Calculated properties

Cl8HgNa3Tl3 [R-3m]
functional: r2SCAN+rVV10
asymmetry parameter of the electric field gradient at Tl: 0.21

Ag4AlAu4 [I4/mmm]
functional: r2SCAN meta-GGA
asymmetry parameter of the electric field gradient at Ag: 0.70
principal EFG component Vzz at the Au site: 6.31 ×10²¹ V/m²
asymmetry parameter of the electric field gradient at Au: 0.99
modulus of the gold nuclear quadrupole coupling e²Qq/h: 83.5 MHz
frequency of the uppermost Au NQR line: 48.1 MHz

Ba3InIrO9Ru [P6_3mc]
functional: r2SCAN meta-GGA
asymmetry parameter of the electric field gradient at Ru: 0.13

Th2RuPt3Si4 [P-4m2]
functional: r2SCAN meta-GGA
asymmetry parameter of the electric field gradient at Th: 0.21

La2MgPt2 [P4/mbm]
functional: r2SCAN meta-GGA
asymmetry parameter of the electric field gradient at La: 0.15

Au3Cu4Pd [Pmma]
functional: r2SCAN meta-GGA
asymmetry parameter of the electric field gradient at Pd: 0.35

Ge2PtZr2 [P4/mbm]
functional: r2SCAN meta-GGA
asymmetry parameter of the electric field gradient at Zr: 0.18
principal EFG component Vzz at the Pt site: -10.4 ×10²¹ V/m²
asymmetry parameter of the electric field gradient at Pt: 0.00

IrRhW [P2_1/m]
functional: r2SCAN meta-GGA
asymmetry parameter of the electric field gradient at W: 0.22
principal EFG component Vzz at the Ir site: 6.14 ×10²¹ V/m²
asymmetry parameter of the electric field gradient at Ir: 0.80

HfIrGe [Pnma]
functional: r2SCAN meta-GGA
asymmetry parameter of the electric field gradient at Hf: 0.35
principal EFG component Vzz at the Ir site: -8.80 ×10²¹ V/m²
asymmetry parameter of the electric field gradient at Ir: 0.67

TaMnRuPt [Pmmm]
functional: r2SCAN meta-GGA
asymmetry parameter of the electric field gradient at Ta: 0.45
asymmetry parameter of the electric field gradient at Mn: 0.63

Ni2RhPt8 [P-1]
functional: r2SCAN meta-GGA
asymmetry parameter of the electric field gradient at Rh: 0.50

BaK2Pb4 [C2/c]
functional: r2SCAN meta-GGA
asymmetry parameter of the electric field gradient at Ba: 0.18

AgBa2Sb [Amm2], 121Sb Mössbauer spectroscopy
functional: r2SCAN+rVV10
asymmetry parameter of the electric field gradient at Sb: 0.17

AgIrO4 [P-1]
functional: r2SCAN meta-GGA
asymmetry parameter of the electric field gradient at Ag: 0.66
principal EFG component Vzz at the Ir site: 5.68 ×10²¹ V/m²
asymmetry parameter of the electric field gradient at Ir: 0.65
modulus of the iridium nuclear quadrupole coupling e²Qq/h: 112 MHz
frequency of the uppermost Ir NQR line: 59.9 MHz

AgAu3Ga [P2_1/m]
functional: r2SCAN meta-GGA
asymmetry parameter of the electric field gradient at Ag: 0.18

Ba2CuIrO6 [I4/mmm]
functional: r2SCAN+U
asymmetry parameter of the electric field gradient at Ba: 0.03